Crystal  Symmetry  System  Functional  Result
Cd5HgS3Te3  Cm  -0.8% biaxial strain in the (001) plane  HSE06  lattice constant a 16.17 Å; lattice constant b 4.378 Å; c 10.56 Å; density 5.726 g/cm3; nearest-neighbor distance averaged over all atoms 2.626 Å; shortest bond length from Hg to its first coordination sphere 2.605 Å
Ba2CaUO6  Fm-3m  -  PBEsol  C44 45.21 GPa; νH 0.289; speed of sound (longitudinal, polycrystalline) 5.120 km/s; transverse elastic wave velocity in the polycrystal 2.791 km/s; Debye temperature (elastic) 366.9 K